compound & space group & case & theory & remark & result & observed \\
\hline
CrFeB₈ & C2/m, monoclinic & - & PBE & - & density of states within about 0.2 eV of the Fermi level 0.115 states/eV per atom & - \\
MgCu2-type SrAl2 & Fd-3m & - & LDA (VWN) & - & density of states within about 0.2 eV of the Fermi level 0.496 states/eV per atom & - \\
LuYAg₆ & R-3m, rhombohedral & - & PBEsol & - & density of states within about 0.2 eV of the Fermi level 0.553 states/eV per atom & - \\
Hf₃CrN₄ & Pm-3m, cubic & - & r²SCAN & - & density of states within about 0.2 eV of the Fermi level 0.268 states/eV per atom; spin polarisation near the Fermi level 11.47 %; largest spin moment on one atom 3.313 μB & - \\
NbW₃TiN₅ & P3m1, trigonal & - & r²SCAN & - & density of states within about 0.2 eV of the Fermi level 0.428 states/eV per atom & - \\
W4Ag3 & Fmm2 & -4.5% uniaxial strain along [001] & r²SCAN+D3(BJ)-ATM+SOC & - & density of states within about 0.2 eV of the Fermi level 0.528 states/eV per atom & - \\
GeSnC & P3m1, trigonal & - & PBEsol & - & density of states within about 0.2 eV of the Fermi level 0.438 states/eV per atom & - \\
WMo & Cmmm, orthorhombic & - & LDA & - & density of states within about 0.2 eV of the Fermi level 0.546 states/eV per atom; mean Fermi velocity 7.947 10⁵ m/s; energy relative to the P21/m structure -0.39 meV/atom & - \\
D022 TiAl3 & I4/mmm & - & SCAN & - & density of states within about 0.2 eV of the Fermi level 0.414 states/eV per atom; mean Fermi velocity 4.957 10⁵ m/s & - \\
cobalt monosilicide & Fm-3m, cubic & - & PBEsol & - & density of states within about 0.2 eV of the Fermi level 0.716 states/eV per atom; mean Fermi velocity 4.443 10⁵ m/s; energy relative to the P213 structure 760.8 meV/atom & - \\
TiNbN₂ & P4/mmm, tetragonal & (001) biaxial strain, ε = +1.5% & PBE & - & density of states within about 0.2 eV of the Fermi level 0.487 states/eV per atom; mean Fermi velocity 7.532 10⁵ m/s; energy relative to the unstrained cell 8.552 meV/atom; mean in-plane stress, positive in tension 9.663 GPa & - \\
BiSe₃ & P4/mmm, tetragonal & - & r²SCAN+D3(BJ) & doubtful & density of states within about 0.2 eV of the Fermi level 0.617 states/eV per atom; mean Fermi velocity 9.241 10⁵ m/s & - \\
fluorite-type Al₂Cu & - & (001) biaxial strain, ε = -1.5% & PBE & - & density of states within about 0.2 eV of the Fermi level 0.284 states/eV per atom; mean Fermi velocity 11.24 10⁵ m/s; energy relative to the unstrained cell 3.898 meV/atom; mean in-plane stress, positive in tension -2.586 GPa & - \\
TiNbCuAl5 & P4/mmm & -2% biaxial strain in the (001) plane & r²SCAN & - & density of states within about 0.2 eV of the Fermi level 0.591 states/eV per atom; energy relative to the unstrained cell 11.68 meV/atom; mean in-plane stress, positive in tension -6.438 GPa & - \\
fcc elemental iron & - & - & WC & not the ground state & density of states within about 0.2 eV of the Fermi level 1.549 states/eV per atom; mean Fermi velocity 3.740 10⁵ m/s; spin polarisation near the Fermi level 4.19 %; largest spin moment on one atom 0.907 μB & ordered moment 0.7 μB (γ (fcc), for Fe, approximate, metastable γ-Fe at low temperature) \\
WReS₂Te₂ & P-6m2, hexagonal & - & r²SCAN+rVV10 & - & density of states within about 0.2 eV of the Fermi level 0.402 states/eV per atom & - \\